α-AlF3(01-12) at its fivefold-coordinated site, ligand transfer F* + AlCl(CH3)2 → CH3* + AlFCl(CH3), which hands CH3 to a top Al atom (originally bonded to 5 F), surface unit cell of 1.92 nm² by RPBE//r2SCAN+rVV10 (remark: not checked against measurements) → adsorption energy before reaction (negative if bound) -1.00 eV, reaction energy (from the separated reactants to the separated products) 0.94 eV, reaction energy (from the separated reactants to the adsorbed products, before desorption) -0.26 eV, desorption energy of the gaseous product 1.19 eV
amorphous phase of In-Ga-Zn-O with 1:1:2 cation stoichiometry, O atom (bonded to 1 In and 3 Zn; 3.03 Å from the defect) at an O vacancy holding one H (charge +1; as H on metal; the missing O was bonded to 1 In, 1 Ga and 2 Zn; nearest metals Zn at 1.9 Å, Ga at 1.9 Å, In at 2.2 Å, Zn at 2.4 Å and In at 3.4 Å) by HSE06 on r2SCAN geometries (remark: such values missed their lab check; a learned potential made the glass) → quadrupole coupling C_Q of ¹⁷O 4.59 MHz